{"compound": "monoclinic Bi2ZnZrO6", "space_group": "P2_1/c", "method": "r2SCAN+rVV10", "calculated smallest direct band-gap energy E_g,dir [eV]": 3.25}
{"compound": "triclinic CrTiF8", "space_group": "P-1", "method": "r2SCAN+U+rVV10", "formation enthalpy [eV per atom]": -3.1}